Simulation summary

With r2SCAN+rVV10, we obtain for the band of the antisymmetric C-H stretch of CH3 bonded to N (the higher in wavenumber of 2 such; 3 modes per cell) at the reacting site after the step N-H* + Hf(NEtMe)4 → N-Hf(NEtMe)3* + HNEtMe on silicon (100)-(2×1) surface with one NH2 group and one hydrogen atom per dimer and the groups lined up on one side of the row (lateral cell size 1.2 nm²) (remark: not checked against measurements; the product may have lower forms) an infrared intensity per cell for polarization perpendicular to the surface of 16 km/mol.
Calculations on the band of the rock of CH3 bonded to C (the highest in wavenumber of 5 such; one mode per cell) at the reacting site after the step O-HfCl3* + tBuOH → O-HfCl2(OtBu)* + HCl (earlier: HfCl4 binds at O-H and loses Cl as HCl) on α-cristobalite SiO2(101) with a single-silanol density of 4.9 nm⁻² (lateral cell size 1.6 nm²) with rev-vdW-DF2 (remark: not checked against measurements; the product may have lower forms) yield an infrared intensity per cell for polarization perpendicular to the surface of 7.2 km/mol.